Computed values

According to r²SCAN, Ba2O6SnZr (space group #148) (remark: doubtful) has an energy of mixing from BaSnO3 and BaZrO3 in the R-3c structure of -25.26 meV/atom.